Computed values

A neutral La-on-In antisite in La2Zn2In (space group P4/mbm) (30-atom cell) was studied in HSE06, where its DOS near E_F (about ±0.4 eV) equals 0.668 states/eV per atom.

Within r2SCAN+rVV10, the point defect Ag_Rh in tetragonal Co2RhNb2 (space group P4/mbm) (1 in 6) is found to have a DOS near E_F (about ±0.4 eV) of 0.699 states/eV per atom.

The point defect Sn_Si (next to 5 Si, 1 Ta and 4 W) in tetragonal Mo2W2TaSi10 (space group I4/mmm) (10% Sn) was studied in r²SCAN, where its DOS near E_F (about ±0.4 eV) equals 0.189 states/eV per atom.

tetragonal MoV3Ta8 (space group I4mm) was studied in PBEsol, where its DOS near E_F (about ±0.4 eV) equals 1.333 states/eV per atom, its shear modulus (VRH average) equals 63.43 GPa, its modulus of elasticity (Hill average) equals 172.7 GPa, its maximum zone-centre vibrational frequency of the computational cell equals 235.2 cm-1, its mixing energy relative to Ta2Mo and Ta2V in the P4/mmm structure equals 0.684 meV atom⁻¹ and its Poisson's ratio (Voigt–Reuss–Hill average) equals 0.361.